Simulation summary

CdZnS$_2$(11-20) surface (P3m1), 7.9 Å film by HSE06+D3(BJ) => calculated minimum direct band gap 3.318 eV
In$_2$Ga$_3$P$_5$ (Imm2) by PBE0@PBE => calculated band gap 2.3 eV; vs experiment: Ga0.6In0.4P (alloy, F-43m): band gap 1.85 eV (approximate; 30-35 nm film made by In ion implantation of GaP(111) and annealing)
KNa$_3$Ag$_8$S$_6$ (Cm) by r²SCAN => ΔE$_{mix}$ vs. C2/m K$_2$Ag$_4$S$_3$ and C2/m Na$_2$Ag$_4$S$_3$ 4.78 meV atom⁻¹
titanium monosilicide(10-10) surface (P6$_3$/mmc), 11.8 Å film by r²SCAN => work function 4.3 eV
α-KHF2 (I4/mcm), (100) surface, 8.2 Å film by PET-OMAD-S (machine-learned potential) => surface energy σ 0.2 J/m2
Mg$_4$ZnO$_5$ (C2/m), H$_{O}$ center (next to 4 Mg and 2 Zn), 1 in 15 by PBE => a 10.12 angstrom, unit cell dimension b 3.019 angstrom, cell parameter along the c axis 7.490 angstrom, average distance from the dopant site to its 6 nearest neighbors 2.230 angstrom, change in cell volume per atom 1.917 %
In$_2$GaAlO$_6$ (P-6m2), Zn$_{Ga}$ center, 1 in 4 by PBEsol => substitution energy 2.9 eV
GeSiCSn (P3m1), neutral V$_{Si}$ center (next to 1 C), 32-atom cell by PBEsol (remark: doubtful: the moment doesn't fit the electron count, so bands are partly filled on this k-mesh) => net magnetic moment of the simulation cell (spin only) 0.559 Bohr magnetons, largest local spin magnetic moment μ$_{spin}$ 0.155 Bohr magnetons
lithium borocarbide(11-20) surface (P6$_3$/mmc), 4.1 Å film by LDA => electron affinity 3.8 eV
SrTe$_2$(001) surface (Pa-3), 15.9 Å film by HSE06@PBE => valence band maximum below the vacuum level 5.5 eV
PtPdNi$_2$Si$_2$Ge$_2$ (Pm) by BLYP => average DOS within approximately ±0.4 eV of the Fermi level 0.330 states/eV per atom, ΔE$_{mix}$ vs. Pm PtPdNi$_2$Si$_4$ and Pm PtPdNi$_2$Ge$_4$ 19.54 meV atom⁻¹
InGaMgO$_4$(11-20) surface (R3m), 6.7 Å film by r²SCAN => valence band maximum below the vacuum level 6.3 eV
NiCuAl$_2$ (P4/mmm) by PET-OMat-S (machine-learned potential) => elastic stiffness c44 100.3 GPa, ν$_{VRH}$ 0.321
HfSnSi$_2$O$_8$ (Fmm2) by r²SCAN => average volume per atom 23 A^3/atom
KNaBr$_2$F$_8$ (I422), neutral Li$_{i}$ center, 24-atom cell by PBE => displacement d$_{max}$ of the most displaced host atom 1.186 angstrom
zinc tin nitride (R3m), neutral V$_{Zn}$ center, 28-atom cell, from the pure elements by r²SCAN => ΔE$_f$ 4.6 eV
Zn$_4$S$_2$SeTe(010) surface (Cm), 6.1 Å film by LDA => electron affinity 3.8 eV
Rb2ClBr (P4/mmm), (110) surface, 8.7 Å film by PBE0@PBE => electron affinity 1.0 eV
HfTiGeSi$_3$(100) surface (C2), 4.3 Å film by PBEsol => average DOS within approximately ±0.2 eV of the Fermi level 0.578 states/eV per atom
bcc indium(111) surface, 14.3 Å film by PBEsol (remark: doubtful: it includes the strain energy of another functional's geometry) => surface energy σ 0.4 J/m2; vs experiment: In (I4/mmm): mean surface energy 0.63 J/m² (generally measured just below the melting point)
InGa$_2$P$_2$As (Cm), neutral V$_{In}$ center, 36-atom cell, from the pure elements by PET-OMat-S+D3(BJ) (machine-learned potential) => ΔE$_f$ 3.6 eV
TiHfCN(110) surface (P4/mmm), 8.9 Å film by PET-MAD-S 1.6 (machine-learned potential) => surface energy σ 1.7 J/m2
TiWNi$_4$(100) surface (C2/m), 15.4 Å film by PBEsol => average DOS within approximately ±0.2 eV of the Fermi level 0.827 states/eV per atom
WMo2 (Cmcm), (001) surface, 6.7 Å film by r²SCAN (remark: doubtful) => average DOS within approximately ±0.2 eV of the Fermi level 0.814 states/eV per atom